Calculations on WAl in I41/amd, no. 141 with MS1 yield a volume of 15.0 Å³/atom.

Calculations on GaB2As2Sb in P3m1, no. 156 with HSE06 yield a calculated smallest direct gap of 1.002 eV, a hole mass (harmonic mean over directions) of 0.194 m_e, a shear modulus (Hill average) of 76.63 GPa, a Young's modulus (Hill average) of 182.8 GPa, an elastic constant C11 of 204.7 GPa and an elastic constant C12 of 43.56 GPa.

With HSE06, we obtain for MnCu2SiS4 in Pmn21, no. 31 a calculated band gap of 2.52 eV.

With HSE06, we obtain for W2V3 in Fmmm, no. 69 (same cell size and shape as Ta2V3) a lowest optical phonon at the zone centre (negative if imaginary) of 81.55 cm⁻¹.

Calculations on Sn7SSe5Te in R3m, no. 160 (same cell size and shape as Ge7SSe5Te) with HSE06 yield a calculated band gap of 0.00 eV.

With LDA, we obtain for MgCd3SeS3 in Amm2, no. 38 an electron effective mass of 0.13 m_e.

Calculations on Na2ClBr in P-4m2, no. 115 with PBEsol yield a calculated band gap of 4.24 eV.

Calculations on rock-salt magnesium selenide with r2SCAN yield a highest zone-centre vibration of the computed cell of 216.7 cm⁻¹.

Calculations on CuNb3O8 in C2/c, no. 15 with r2SCAN (remark: without LO-TO splitting) yield a highest zone-center phonon of 846 cm-1.

With HISS, we obtain for Ba2CdAl2O6 in C2/m, no. 12 (remark: without LO-TO splitting) a highest zone-center phonon of 953 cm-1.

Calculations on K3La3S3TeSe2 in Cm with N12 (remark: doubtful) yield an electron effective mass of 2.58 m_e.

Calculations on Zr3Ir2AgAl3 in P-62m, no. 189 with PBEsol yield an elastic constant C33 of 177.7 GPa, an elastic constant C44 of 95.74 GPa, a Poisson's ratio (Hill average) of 0.313, a longitudinal speed of sound in a polycrystal of 5.263 km/s, a transverse speed of sound in a polycrystal of 2.746 km/s and an elastic Debye temperature of 353.0 K.

Calculations on RbLiSnCl6 in P312, no. 149 (ε_biax = -0.8% in the (0001) plane) with HSE06+BSE yield a binding energy of the lowest direct exciton of 1.972 eV and an energy of the lowest bright exciton of 2.991 eV.

With PBEsol on HSE06 bands + SOC, we obtain for NbRhGe in F-43m, no. 216 an electron mobility at 300 K (mean over directions) of 920.8 cm²/(V s) and a hole mobility at 300 K (mean over directions) of 261.0 cm²/(V s).

With MS-B86bl, we obtain for L12 TiCo3 in Pm-3m, no. 221 (ε_biax = -2.4% in the (110) plane) (remark: doubtful) a magnetic moment of 0.69 μB/atom.

Calculations on YScAlN3 in P3m1, no. 156 with N12 yield a bulk modulus of 205 GPa.

Calculations on MgZn3O4 in P-4m2 (+1% biaxial strain in the (001) plane) with vdW-DF2 yield a volume of 12.9 Å³/atom.

With SCAN, we obtain for HfGaAl in P-6m2, no. 187 a density of states within about 0.2 eV of the Fermi level of 0.387 states/eV per atom and a mean Fermi velocity of 6.766 10⁵ m/s.

With PET-MAD-S 1.6 (machine-learned potential), we obtain for TiV2Si6 in C222, no. 21 (remark: without LO-TO splitting) a highest zone-center phonon of 421 cm-1.

Calculations on Ta2Si in I4/mcm with PBEsol yield a lowest optical phonon at the zone centre (negative if imaginary) of 110.0 cm⁻¹.

Calculations on NaBaTa2O6 in P4/mmm with HSE06 yield a lowest optical phonon at the zone centre (negative if imaginary) of 55.72 cm⁻¹.

With HSE06, we obtain for CdNbIr2 in P4/mmm, no. 123 a lowest optical phonon at the zone centre (negative if imaginary) of 60.54 cm⁻¹.

Calculations on FeCoB in Ima2, no. 46 with HSEsol yield a magnetic moment of 1.51 μB/atom.

Calculations on Zn4HfSn3O12 in P-1, no. 2 with PBEsol (remark: doubtful: two programs disagree under PBEsol) yield a hole mass (harmonic mean over directions) of 1.966 m_e.